First-principles data

Within HSE06, Ca on In's site in bixbyite In2O3 [Ia-3] (charge +1, spin 1, on the In site with 6 O at a mean 2.18 Å, about Ci symmetry, nucleus: Ca with 6 O at 2.28 to 2.37 Å, part of the defect, 2.37 Å from the atom with the most spin) (remark: a lower, rearranged state exists; the isotropic part lacks core polarization) is found to have a principal ⁴³Ca hyperfine value (smallest in size) of 1.90 MHz, a principal ⁴³Ca hyperfine value (middle in size) of 2.45 MHz and a principal ⁴³Ca hyperfine value (largest in size) of 2.57 MHz.